| crystal | symmetry | system | method | remark | net magnetic moment [μB/atom] |
|---|---|---|---|---|---|
| CuCo2CrO4 | C2/m | -1% biaxial strain in the (001) plane | GGA-PBEsol | - | 0.52 |
| Cu2FeSSe2 | P3m1 | - | HSE | - | 0.29 |
| palladium chromium oxide PdCrO2 | C2/m | - | AM05 | - | 0.00 |
| manganese selenophosphate | - | two-dimensional structure | GGA-PBEsol | not the ground state | 0.99 |
| titanium vanadium niobium oxide TiV2NbO8 | Pmmm | +1.6% axial strain in the [100] direction | GGA-PBE | - | 0.24 |
| intermetallic Ti3Mn3Sn2 | P-6m2 | - | SCAN | doubtful | 0.79 |
| niobium tungsten rhenium selenide NbW2ReSe8 | P3m1 | - | r²SCAN | - | 0.01 |
| Mn2SO6 | P42/mnm | - | r²SCAN | - | 0.00 |
| Sr2MnCoO6 | P4/mmm | -2.4% biaxial strain in the (100) plane | AM05 | - | 0.47 |
| CrCuSeTe | P3m1 | +1.6% axial strain in the [0001] direction | GGA-PBEsol | - | 0.76 |
| LaTiAl2O6 | R32 | at 7.5 GPa | LAK | - | 0.10 |
| In6VGe2O9 | I4/mmm | - | r²SCAN | - | 0.17 |
| La2NiTiO6 | P4/mmm | at 6 GPa | GGA-PBE | - | 0.07 |
| cesium rubidium manganese chloride CsRbMnCl4 | I4mm | AFM, alternating (110) planes | PBE0 | - | 0.00 |
| Cu2CdSnO4 | P-3m1 | +1.5% biaxial strain in the (0001) plane | PW91 | - | 0.00 |
| strontium niobium ruthenium oxide Sr2NbRuO6 | I4/m | - | LDA | - | 0.00 |
| lead titanium nitride PbTiN2 | P-6m2 | - | HSE | - | 0.37 |
| tantalum chromium carbide Ta5CrC6 | Cmmm | - | RPBE | - | 0.16 |
| ErGa3 | Pm-3m | - | WC | - | 0.62 |
| manganese bismuth telluride MnBiTe3 | C2/m | - | rev-vdW-DF2 | - | 0.00 |
| H2NiO2 | C2/m | - | LDA+U | - | 0.00 |
| manganese diiodide | C2/m | -0.8% axial strain in the [010] direction | SCAN | - | 0.00 |
| CrF2 | P21/c | +1.2% biaxial strain in the (100) plane | PBE+D3(BJ) | - | 1.33 |
| manganese trichloride | P3212 | - | LDA | not the ground state | 1.00 |